Calculated properties

Within DFT-r2SCAN, NbVPd2 [#123] is found to have a density of states at the Fermi energy of 1.03 per eV per atom.

Within DFT-r2SCAN, ZrTiBi [#139] is found to have a density of states at the Fermi energy of 0.47 per eV per atom.